Computed values

VIr deposited on Ge(111) by r2SCAN => interface energy E_int 0.89 J m-2
NiSi deposited on N-terminated diamond(100) by r2SCAN => interface energy E_int 3.24 J m-2
GdSi deposited on c-BN(110) by r2SCAN => interface energy E_int 3.14 J m-2
Ni3Si on Si(110), with segregated Y by r2SCAN => interface energy E_int 0.14 J m-2
LaRh3 on GaN(000-1) by r2SCAN => interface energy E_int 0.97 J m-2
Gd3Si5 on InGaAs2(001) by r2SCAN => interface energy E_int 0.20 J m-2
ScRu deposited on Si(100) by r2SCAN => interface energy E_int -0.49 J m-2
LaIr5 deposited on Ge(100) by r2SCAN => interface energy E_int -0.70 J m-2
WIr3 deposited on InP(100) by r2SCAN => interface energy E_int 0.85 J m-2
VIr deposited on Si(110) by r2SCAN => interface energy E_int 0.32 J m-2
ZrZn deposited on GaN(10-10) by r2SCAN => interface energy E_int 0.00 J m-2
VIr deposited on AlGaN2(10-10) by r2SCAN => interface energy E_int 1.88 J m-2
NiSi2 deposited on GaAs(100) by r2SCAN => interface energy E_int 0.39 J m-2
TaAl3 deposited on AlN(000-1) by r2SCAN => interface energy E_int 1.85 J m-2
NbGe2 deposited on 4H-SiC(000-1) by r2SCAN => interface energy E_int 1.94 J m-2
PtSi deposited on Si(100), with segregated Bi by r2SCAN => interface energy E_int 0.88 J m-2